Simulation summary

| Crystal | System | Functional | Remark | Result |
|---|---|---|---|---|
| Ni_Si in TiSi(210) (Si/Ti-terminated, site depth 3.4 Å) | lattice parameters b < c < a | RPBE on rescaled rev-vdW-DF2 geometries | the same calculation in rev-vdW-DF2 missed its lab check on pure metals | substitution energy relative to bulk Si and ferromagnetic bulk Ni 0.74 eV; solute segregation energy (zero at the corresponding site 5.0 Å deep, negative where this site is more stable) -0.05 eV |
| Mo/Si-terminated tetragonal MoSi₂(110) with one Mo atom at 2.3 Å depth replaced by Pd | - | RPBE on rescaled rev-vdW-DF2 geometries | the same calculation in rev-vdW-DF2 missed its lab check on pure metals | reaction energy ΔE for host + Pd(s) → Pd-substituted host + Mo(s) 1.73 eV; solute segregation energy (zero at the corresponding site 4.6 Å deep, negative where this site is more stable) -0.33 eV |
| W in place of one Si atom 2.8 Å below the Si/Ti-terminated C54-TiSi2(131) surface | axes a < b < c | r2SCAN+rVV10 on rescaled rev-vdW-DF2 geometries | the same calculation in rev-vdW-DF2 missed its lab check on pure metals | reaction energy ΔE for host + W(s) → W-substituted host + Si(s) 1.63 eV; solute segregation energy (zero at the corresponding site 4.6 Å deep, negative where this site is more stable) -0.47 eV |
| substitutional hydrogen impurity on a host site 4.5 Å below the stepped (211) face of rhodium | H in a side position in the vacancy, including vacancy formation | rev-vdW-DF2 | this method missed its lab check on pure metals | energy to substitute H for Rh, with H from ½ H₂(g) and Rh returned to Rh(s) 1.84 eV |
| substitutional Mn at a site 0.3 Å below the Ru(101̄1) surface | - | RPBE on rescaled rev-vdW-DF2 geometries | the same calculation in rev-vdW-DF2 missed its lab check on pure metals | substitution energy E_sub (references: gas-phase Mn atom, bulk solid Ru) -3.47 eV; solute segregation energy (zero at the corresponding site 4.4 Å deep, negative where this site is more stable) -0.25 eV |
| Mg in place of one Ni atom 5.2 Å below the ferromagnetic Ni(100) surface | - | RPBE on rescaled rev-vdW-DF2 geometries | the same calculation in rev-vdW-DF2 missed its lab check on pure metals | substitution energy of Mg for Ni relative to solid Mg and ferromagnetic bulk Ni -0.14 eV |
| Rh in place of one Cu atom 4.1 Å below the Cu(111) surface | - | r2SCAN+rVV10 on rescaled rev-vdW-DF2 geometries | the same calculation in rev-vdW-DF2 missed its lab check on pure metals | reaction energy ΔE for host + Rh(s) → Rh-substituted host + Cu(s) -0.09 eV |
| Sc_Co in CoSi(100) (Co/Si-terminated, site depth 0.1 Å) | Sc moves off-site on relaxation | BEEF-vdW on rescaled rev-vdW-DF2 geometries | the same calculation in rev-vdW-DF2 missed its lab check on pure metals; the clean slab may be magnetic | substitution energy of Sc for Co relative to solid Sc and ferromagnetic bulk Co -0.34 eV |